Formula; Space group; Method; Shear elastic modulus [GPa]; Tensile modulus [GPa]; Transverse contraction ratio; Mass density [g/cm^3]; Bulk modulus −V(∂P/∂V) [GPa]; Universal elastic anisotropy index; observed
Ga2Sr5Zn5; #12; r2SCAN meta-GGA; 13.7; 35.5; 0.29; 4.41; 27.2; 2.0; -
YAuGa3; I4mm; r2SCAN meta-GGA; 39.4; 104; 0.32; 8.60; 97.2; 0.26; -
IrMg2RhSn4; #38; r2SCAN meta-GGA; 44.9; 117; 0.31; 8.34; 101; 0.52; -
La6In5Sb; Immm; r2SCAN meta-GGA; 22.0; 57.6; 0.31; 6.90; 49.0; 1.4; -
MgRh4Sc2Zn; #166; r2SCAN meta-GGA; 66.8; 175; 0.31; 8.09; 153; 0.04; -
BiMgPd6; #123; r2SCAN meta-GGA; 43.2; 118; 0.36; 11.2; 145; 1.5; -
SrNi2(AsO4)2; R-3; r2SCAN+U; 45.6; 113; 0.24; 5.11; 60.0; 1.2; -
Ni2SnY2; #65; r2SCAN meta-GGA; 34.7; 92.2; 0.33; 6.80; 89.4; 1.6; -
Pt6ZnZr; #123; r2SCAN meta-GGA; 88.0; 235; 0.33; 17.8; 236; 0.31; -
SrPdAlSi2; I-4m2; r2SCAN meta-GGA; 56.6; 141; 0.25; 4.94; 93.7; 0.14; -
C2Hf3Sn2Ti; #156; r2SCAN meta-GGA; 93.5; 231; 0.23; 10.5; 145; 0.07; -
Y4Rh3Si; Pmm2; r2SCAN meta-GGA; 23.7; 65.6; 0.38; 6.67; 94.9; 4.7; -
cobalt digermanide; #225; r2SCAN meta-GGA; 41.0; 112; 0.37; 7.72; 140; 0.02; CoGe2 (face-centered orthorhombic): density 7.5 g/cm³
Al3CuNb3Si2; #189; r2SCAN meta-GGA; 84.1; 217; 0.29; 5.97; 173; 0.24; -
CuNiSr2; #194; r2SCAN+rVV10; 10.9; 28.9; 0.33; 4.20; 26.2; 3.1; -
AlN2SnZr4; #187; r2SCAN meta-GGA; 92.7; 231; 0.25; 6.65; 151; 0.10; -
HfRhSn; #190; r2SCAN meta-GGA; 71.8; 188; 0.31; 11.9; 160; 0.21; -
As3La6Sb2Te; #12; r2SCAN+rVV10; 38.5; 96.6; 0.25; 6.22; 65.5; 1.3; -
iron(III) selenate; #14; r2SCAN+U; 35.4; 86.6; 0.22; 3.90; 49.1; 0.38; -
P12Ru19Zr5; #189; r2SCAN meta-GGA; 93.4; 249; 0.33; 8.90; 250; 0.53; -
C10H10Br6N2O2U; #2; r2SCAN+rVV10; 4.6; 12.4; 0.34; 3.13; 11.8; 4.3; -
CrSb5Zr10; #97; r2SCAN meta-GGA; 57.3; 147; 0.29; 7.46; 114; 0.41; -
Ru2As3P; Pm; r2SCAN meta-GGA; 126; 303; 0.20; 7.78; 168; 0.46; -
Y5Mg4Au; P4/mmm; r2SCAN meta-GGA; 26.7; 68.1; 0.27; 4.61; 50.1; 1.6; -